{"compound": "hexagonal PtSb", "space_group": "P63/mmc", "system": "in the NiSb lattice", "method": "DFT (r2SCAN)", "basal-plane ρλ [10⁻¹⁶ Ω m²]": 11.10, "bulk resistivity × MFP, c direction [10⁻¹⁶ Ω m²]": 10.59}
{"compound": "TiNi2Pt", "space_group": "Fm-3m", "method": "DFT (LDA)", "formation energy [eV atom⁻¹]": -0.51}